Computed values

r²SCAN run on Ta4CuGe (I422) finished: superconducting gap = 0.090 meV, London penetration depth = 67 nm, coherence length = 620 nm, Sommerfeld coefficient with phonon enhancement = 11 mJ/(K² mol of formula units), states of both spins at Fermi level = 0.52 per eV per atom, plasma energy = 3.5 eV